Simulation summary

With r²SCAN, we obtain for ordered AlSe₀.₅S₀.₅ in P2/m a harmonic average of the effective mass of holes over crystal directions of 0.647 m₀.

With PET-OMAD-S (machine-learned potential), we obtain for Hg₃Zn₅S₅Se₃ in P3m1 (+2.4% biaxial strain in the (0001) plane) a mean atomic volume of 23 Å³ per atom.

With PBEsol, we obtain for Zr2IrPtCu2Al2 in P-4m2 a wavenumber of the lowest-lying optical phonon at the Brillouin zone centre (negative if imaginary) of 21.92 cm^-1.

Calculations on Ca₂In₄S₅O₃ in Cm with r²SCAN yield an average bond length from O to its 4 closest atoms of 2.281 Å and an average bond length from S to its 4 closest atoms of 2.643 Å.

With r2SCAN+SOC, we obtain for B2 ZnMn in Pm3̄m (on the lattice of TaMn) an average DOS within approximately ±0.2 eV of the Fermi level of 0.494 states/eV per atom, a largest atomic spin magnetic moment of 3.798 Bohr magnetons and a largest absolute orbital contribution to an atom's magnetic moment of 0.002 Bohr magnetons. In experiments on unstrained Mn0.50Zn0.50 (alloy, β1, CsCl type, Pm-3m), the ordered moment is 3.4 μB (for Mn, canted, total Mn moment, neutron diffraction).

Calculations on TiSi₅C₆ in R3 with LAK yield a CBM effective mass of 0.72 m₀.

Calculations on the lithium scandium arsenide Li₃ScAs₂ in P3̄m1 (on the lattice of Li3YAs2) with r2SCAN+rVV10 yield a computed min. direct gap of 0.985 eV.

Calculations on the scandium carbide Sc₃C₂ in C2/m with r²SCAN yield a mean atomic volume of 17 Å³ per atom.